PET-OMat-S (machine-learned potential) predicts that the (0 1 0) surface of Ni3AgSn2Bi in Cm (film thickness 4.2 Å) has a surface energy of 0.79 J/m2. N12 gives Sc3Ru2IrAl3 in P-62m a density of states within about 0.2 eV of the Fermi level of 0.754 states/eV per atom. BEEF-vdW predicts that a neutral Si-site vacancy (VSi) (site 2 of 4) in W3Ti5Si8 in Pmm2 (32 atoms per supercell) has a density of states within about 0.4 eV of the Fermi level of 0.658 states/eV per atom. hybrid DFT (HSE06) predicts that Ba2SrCaSe3S in P1 has a theoretical band gap of 2.84 eV. DFT (PBEsol) predicts that a substitutional Br atom (BrGe) in Ge (1 out of 54) has a density of states within about 0.4 eV of the Fermi level of 0.134 states/eV per atom. DFT (r2SCAN) gives N substituting for O (N_O) (next to 2 Nb and 1 V) in VNbO4 in P2/c (1 out of 16) a substitution energy of 3.40 eV. SevenNet-0 (machine-learned potential) predicts that Pd3NiSb8 in R-3 has a volume of 23.0 Å³/atom. SCAN predicts that ZrMoWO8 in Cc (remark: doubtful: it includes the strain energy of another functional's geometry) has a formation energy of -2.64 eV/atom. DFT (r2SCAN) gives Cl substituting for Te (ClTe) (site 4 of 4) in MgCd2SeTe2 in P3m1 (1 out of 12) (remark: doubtful: the k-mesh, or the interpolation on it, may be too coarse) a mean distance from the doped site to its 4 nearest neighbours of 2.783 Å and a change in volume per atom of -0.216 %. mBEEF predicts that the (10-10) surface of LiInSe2 in R-3m (9.0 Å film) (remark: doubtful: it includes the strain energy of another functional's geometry) has a surface energy of 0.76 J/m2. HSE06+D3 predicts that a freestanding sheet of Bi2Se2Te in R3m (2 layers thick) has a mean electron effective mass of 0.12 m_e. DFT (r2SCAN) gives Cd substituting for Al (CdAl) in Nb4AlC3 MAX phase (Cd doping level: 16.7%) a lattice constant a of 3.143 Å, a lattice constant c of 24.42 Å, a mean distance from the doped site to its 12 nearest neighbours of 3.054 Å and a change in volume per atom of 0.658 %.